First-principles data

monoclinic La₈IrPd₂ (space group C2/m) by r2SCAN -> elastic constant (C46) -2.3 GPa
Ba4ZnPu3O12 (space group P-1) by r2SCAN -> computed band gap 0.82 eV
serpentine Ni₃Ge₂O₅(OH)₄ (space group P31m) by r2SCAN+U+rVV10 -> magnetisation 0.38 T
tetragonal CaPd₄Ag₈ (space group I4/mmm) by r2SCAN -> electrons per atom (filled shells, Pd 4d) 9.5, band centre from the Fermi level (filled shells, Pd 4d) -2.38 eV, electrons per atom (filled shells, Ag 4d) 9.9, band centre from the Fermi level (filled shells, Ag 4d) -4.61 eV
hexagonal AcAg₂ (space group P6/mmm) by r2SCAN -> permittivity at 633 nm (ε1) -15, permittivity at 633 nm (ε2) 8.3
orthorhombic VAl (space group Pmma) by r2SCAN -> mean interband ε2 from 800 to 2500 nm 37
Ba2CoIr3O12 (space group C2/m) by r2SCAN+U -> formation energy -1.45 eV per atom
rhombohedral La₃N₂ (space group R3̄m) by r2SCAN+rVV10 -> mean Bader basin volume (La) 26.5 Å³, mean Bader basin volume (N) 15.4 Å³
monoclinic C₁₇H₁₅BrOS (space group P2₁) by r2SCAN+rVV10 -> nearest neighbours (C–H) 1.08 Å, nearest neighbours (C–O) 1.37 Å, nearest neighbours (C–C) 1.38 Å, nearest neighbours (C–S) 1.75 Å, nearest neighbours (C–Br) 1.90 Å
rhombohedral KTl₂Sc₃F₁₂ (space group R3̄m) by r2SCAN -> field gradient Vzz (K) 2.37 ×10²¹ V/m², field gradient's asymmetry (K) 0.00, quadrupole coupling size (K) 3.45 MHz, highest NQR line (K) 1.73 MHz, field gradient Vzz (Tl) -11.1 ×10²¹ V/m², field gradient's asymmetry (Tl) 0.00
hexagonal InZr₄N₃ (space group P6₃/mmc) by r2SCAN -> unscreened plasma energy of free electrons 2.47 eV, lowest plasmon 14.56 eV, plasmonic quality −ε1/ε2 at 633 nm 0.17, sunlight absorbed by an opaque piece 37 %, daylight through a 10 nm film 20 %, width of hyperbolic range 0.00 eV
monoclinic Dy₂W₃O₁₂ (space group C2/c) by r2SCAN -> electron mass (at 6° from the normal to the bc plane) 1.8 m_e, electron mass (along b) 2.8 m_e, electron mass (at 6° from c) 5.3 m_e
tetragonal La₃MgGa₂ (space group P4/mmm) by r2SCAN -> quadrupole coupling size (Ga) 12.2 MHz, highest NQR line (Ga) 6.08 MHz
monoclinic Y₄C₇ (space group P2₁/c) by r2SCAN -> states at the Fermi level 0.005 per eV per atom
Cs2GeTe3O12 (space group R-3m) by r2SCAN shifted to the HSE06 gap -> refractive index at long wavelengths 1.89, electronic permittivity 3.59, refractive index at 589 nm 1.94, birefringence at long wavelengths 0.043, birefringence at 589 nm 0.044, onset of direct absorption at 1 per μm 3.23 eV
rhombohedral Fr₃Co₂Cl₈ (space group R3̄m) by r2SCAN+U+rVV10 -> states at the Fermi level 0.67 per eV per atom
MgRu2Sn2 (space group P4/mbm) by r2SCAN -> quadrupole coupling size (Ru) 26.2 MHz, highest NQR line (Ru) 7.32 MHz, field gradient Vzz (Sn) -10.8 ×10²¹ V/m², field gradient's asymmetry (Sn) 0.24
monoclinic PdC₁₀N₂H₁₀Cl₄ (space group C2/m) by HSE06 -> computed least direct gap 2.52 eV, computed band gap with spin-orbit coupling 2.42 eV
Cs2NpV3F12 (space group R-3m) by r2SCAN+U -> volume 16.6 Å³ per atom
Cs2NaMnF6 (space group I4/mmm) by r2SCAN+U -> energy above hull 0.0 meV/atom, density 4.57 g/cm³
rhombohedral CrHf₃S₈ (space group R3̄m) by r2SCAN+rVV10 -> states at the Fermi level per eV per atom of its element (Cr 3d) 1.01, states at the Fermi level per eV per atom of its element (Hf 5d) 0.060, states at the Fermi level per eV per atom of its element (S 3p) 0.59
La4PTe3 (space group R-3m) by r2SCAN+rVV10 -> band centre from the Fermi level (filled shells, Te 5s) -12.09 eV, electrons per atom (filled shells, Te 5p) 4.4, band centre from the Fermi level (filled shells, Te 5p) -3.85 eV
monoclinic Pt₂IrS₆ (space group C2/m) by r2SCAN+rVV10 -> mean interband ε2 from 800 to 2500 nm 8.8
monoclinic Zr₃Zn₄Sn₂ (space group C2/m) by r2SCAN -> wavelength (dip in reflectance) 430 nm, reflectance (dip in reflectance) 46 %
tetragonal MgZn₄Ga₄ (space group I4/mmm) by r2SCAN -> field gradient Vzz (Mg) 0.13 ×10²¹ V/m², field gradient's asymmetry (Mg) 0.00, quadrupole coupling size (Mg) 0.648 MHz, highest NQR line (Mg) 0.194 MHz, field gradient Vzz (Zn) -0.87 ×10²¹ V/m², field gradient's asymmetry (Zn) 0.29
monoclinic Ba₂Ce₃S₈ (space group C2/m) by r2SCAN+rVV10 -> field gradient Vzz (Ba) -4.11 ×10²¹ V/m², field gradient's asymmetry (Ba) 0.18, quadrupole coupling size (Ba) 23.4 MHz, highest NQR line (Ba) 11.8 MHz
tetragonal Ca₂YMgO (space group P4/mmm) by r2SCAN -> states at the Fermi level per eV per atom of its element (Ca 3d) 0.43, states at the Fermi level per eV per atom of its element (Y 4d) 0.62, states at the Fermi level per eV per atom of its element (O 2p) 0.013
monoclinic TiTa (space group P2₁/m) by r2SCAN -> states at Fermi level with spin-orbit coupling 1.12 per eV per atom, cohesive energy with spin-orbit coupling 6.03 eV/atom
tetragonal Ca₂YPt₄Ga₃ (space group P4̄m2) by r2SCAN -> field gradient Vzz (Ca) 1.17 ×10²¹ V/m², field gradient's asymmetry (Ca) 0.01, quadrupole coupling size (Ca) 1.15 MHz, highest NQR line (Ca) 0.247 MHz, field gradient Vzz (Y) 4.90 ×10²¹ V/m², field gradient's asymmetry (Y) 0.00
rhombohedral Sr₃NiRhO₆ (space group R3̄c) by HSE06 -> computed least direct gap 1.53 eV
HfTi2S (space group Cmcm) by r2SCAN -> colour CIELAB (L*) 77, colour CIELAB (a*) 0.00, colour CIELAB (b*) 3, colour CIELAB (C*) 3
triclinic PtSc₆I₁₀ (space group P1̄) by r2SCAN+rVV10 -> energy above hull 0.0 meV/atom, cohesive energy 4.05 eV/atom, density 5.20 g/cm³, formation energy with spin-orbit coupling -1.331 eV/atom